Computed values

PBEsol run on Pd-Ni-Au compound Pd2NiAu (space group R-3m), (11-20) slab, slab thickness = 9.6 Å finished: density of states within about 0.2 eV of the Fermi level = 1.372 states/eV per atom, largest spin moment on one atom = 0.952 μB
r2SCAN+SOC run on Au4Si (space group C2221), (001) surface, 7.8 Å film finished: density of states within about 0.2 eV of the Fermi level = 0.326 states/eV per atom